{"formula": "monoclinic La2RhAuGa intermetallic", "sg": "P2_1/m, monoclinic", "xc": "DFT-r2SCAN", "average volume per atom [A^3/atom]": 24}
{"formula": "triclinic potassium mercury zinc hydride K2HgZn2H6", "sg": "P-1, triclinic", "xc": "DFT-r2SCAN", "average volume per atom [A^3/atom]": 19}
{"formula": "tetragonal Cs2(N3)Cl", "sg": "P4/mbm, tetragonal", "xc": "r2SCAN+rVV10", "average volume per atom [A^3/atom]": 25}
{"formula": "tetragonal Co2Pd intermetallic", "sg": "I4/mmm, tetragonal", "xc": "DFT-r2SCAN", "average volume per atom [A^3/atom]": 13}
{"formula": "monoclinic lanthanum cobalt tin carbide La2Co2Sn2C", "sg": "C2/m, monoclinic", "xc": "DFT-r2SCAN", "average volume per atom [A^3/atom]": 21}
{"formula": "rhombohedral Ni5Nb(PO4)6", "sg": "R3, rhombohedral", "xc": "r2SCAN+U", "average volume per atom [A^3/atom]": 12}
{"formula": "triclinic C10H13NO", "sg": "P1, triclinic", "xc": "r2SCAN+rVV10", "average volume per atom [A^3/atom]": 9}
{"formula": "orthorhombic Mn3RhPt4 intermetallic", "sg": "Cmmm, orthorhombic", "xc": "DFT-r2SCAN", "average volume per atom [A^3/atom]": 15}
{"formula": "monoclinic CuS2Br", "sg": "P2_1/c, monoclinic", "xc": "r2SCAN+rVV10", "average volume per atom [A^3/atom]": 23}
{"formula": "monoclinic cesium potassium vanadium bromide CsKVBr6", "sg": "Cm, monoclinic", "xc": "r2SCAN+U+rVV10", "average volume per atom [A^3/atom]": 31}
{"formula": "NiCu3Zn2", "sg": "C2/m", "xc": "DFT-r2SCAN", "average volume per atom [A^3/atom]": 12}
{"formula": "orthorhombic Sc2Zn intermetallic", "sg": "Cmcm, orthorhombic", "xc": "DFT-r2SCAN", "average volume per atom [A^3/atom]": 20}
{"formula": "monoclinic PuO2(SO4)", "sg": "P2_1/c, monoclinic", "xc": "r2SCAN+U", "average volume per atom [A^3/atom]": 16}
{"formula": "hexagonal magnesium rhodium phosphide Mg2Rh12P7", "sg": "P-6, hexagonal", "xc": "DFT-r2SCAN", "average volume per atom [A^3/atom]": 14}
{"formula": "monoclinic palladium aluminum telluride Pd8AlTe2", "sg": "C2/m, monoclinic", "xc": "DFT-r2SCAN", "average volume per atom [A^3/atom]": 17}
{"formula": "orthorhombic Mg3PdGa intermetallic", "sg": "Pmmn, orthorhombic", "xc": "DFT-r2SCAN", "average volume per atom [A^3/atom]": 19}
{"formula": "orthorhombic barium nickel palladium oxide Ba2NiPdO5", "sg": "Cmc2_1, orthorhombic", "xc": "r2SCAN+U", "average volume per atom [A^3/atom]": 15}
{"formula": "NaBa4F10", "sg": "C2/m", "xc": "DFT-r2SCAN", "average volume per atom [A^3/atom]": 18}
{"formula": "Sr2Mg12Pd7", "sg": "P-6", "xc": "DFT-r2SCAN", "average volume per atom [A^3/atom]": 20}
{"formula": "orthorhombic Ca3Pd2Al9 intermetallic", "sg": "Immm, orthorhombic", "xc": "DFT-r2SCAN", "average volume per atom [A^3/atom]": 19}
{"formula": "Yb2CoRhO6", "sg": "C2/m", "xc": "r2SCAN+U", "average volume per atom [A^3/atom]": 11}
{"formula": "monoclinic rubidium neptunium molybdenum oxide RbNpMoO6", "sg": "C2/m, monoclinic", "xc": "DFT-r2SCAN", "average volume per atom [A^3/atom]": 17}
{"formula": "orthorhombic Nb2Ru3Pt3 intermetallic", "sg": "Pmmm, orthorhombic", "xc": "DFT-r2SCAN", "average volume per atom [A^3/atom]": 15}
{"formula": "Ru2GaSn", "sg": "Fm-3m", "xc": "DFT-r2SCAN", "average volume per atom [A^3/atom]": 15}